Computed values

Formula, Space group, Case, Method, Remark, Volume [Å³ per atom]
AgCs5O2Te, P4/mmm, -, DFT (PBEsol), -, 37.8
Sc3TaCo4 intermetallic, P4/mmm, (001)-plane biaxial strain: -2%, DFT (PBEsol), -, 14.2
Ti3RuZn2, P4/mmm, +2% uniaxial strain along [001], MACE-MPA-0 (machine-learned potential), -, 15.3
C17H10N5O8Te4, P-1, -, rVV10, -, 12.8
LaRuN2 (lanthanum ruthenium nitride), P3121, -, MACE-MPA-0 (machine-learned potential), -, 15.5
TaW2Mo8, C2/m, -, DFT (r2SCAN), -, 15.9
W3Co2Al3 intermetallic, P-62m, -, hybrid DFT (HSE06), -, 14.1
TiAl3Cu12, Fmm2, -1% uniaxial strain along [100], DFT (PBEsol), -, 12.0
CdMnS2 (cadmium manganese sulfide), R3m, -, SevenNet-0+D3(BJ) (machine-learned potential), not the ground state, 23.1
C4H4BI3N2, P-1, -, r2SCAN+D3(BJ), -, 17.2
kesterite Cu2ZnGeS4, I-4, -2% uniaxial strain along [110], DFT (r2SCAN), -, 18.4
Ag2WBr6 (silver tungsten bromide), R-3, -, rev-vdW-DF2, -, 27.0